Calculated properties

Q: What does DFT (PBE) give for Bi3V3N8 in Pm, monoclinic?
A: The computed largest gap near E_F is 0.337 eV and the computed E_LUMO − E_HOMO is 0.337 eV.

Task: estimate the optB88-vdW result for Ge5Si in Imm2 (remark: doubtful: it includes the strain energy of another functional's geometry).
Answer: ΔE_f 0.01 eV per atom